Simulation summary

When orthorhombic V12PdGa3 in Pmmm, No. 47 is calculated with r²SCAN, the energy of formation is -0.23 eV/atom.
When tetragonal AgCuVO4 in I-4, No. 82 is calculated with r2SCAN+U, the energy of formation is -1.42 eV/atom.
When tetragonal La2Ir2Pt2P3 in I-4m2, No. 119 is calculated with r²SCAN, the energy of formation is -1.26 eV/atom.
When orthorhombic KAu2AsS4 in I222, No. 23 is calculated with r2SCAN+rVV10, the energy of formation is -0.39 eV/atom.
We ran r²SCAN on PtGaTaO6 in P42nm and found that its energy of formation is -1.97 eV/atom.
When Sr3Mn4O12 in P-3m1 is calculated with r2SCAN+U, the energy of formation is -2.16 eV/atom.
We ran r2SCAN+rVV10 on monoclinic Rb2BaNpTe4 in P2/m, No. 10 and found that its energy of formation is -1.44 eV/atom.
We ran r²SCAN on tetragonal SrMnRhGe2 in I-4m2, No. 119 and found that its energy of formation is -0.63 eV/atom.
When tetragonal CaCr4C4 in I4/m, No. 87 is calculated with r²SCAN, the energy of formation is -0.07 eV/atom.
When hexagonal GdCuSn in P6_3mc, No. 186 is calculated with r²SCAN, the energy of formation is -0.63 eV/atom.
When monoclinic CsFeTi2O6 in C2/c, No. 15 is calculated with r2SCAN+U, the energy of formation is -2.65 eV/atom.
We ran r2SCAN+rVV10 on monoclinic Ag3PdBr7 in Cm, No. 8 and found that its energy of formation is -0.33 eV/atom.
When orthorhombic Cs2AgZn(SCN)5 in Pmn2_1, No. 31 is calculated with r²SCAN, the energy of formation is -0.22 eV/atom.
We ran r²SCAN on LaPt2In2 in P21/m and found that its energy of formation is -0.94 eV/atom.
We ran r2SCAN+rVV10 on monoclinic Tl2ErYSe4 in P2/m, No. 10 and found that its energy of formation is -1.60 eV/atom.
When monoclinic Zr6FeZn in C2/m, No. 12 is calculated with r²SCAN, the energy of formation is -0.01 eV/atom.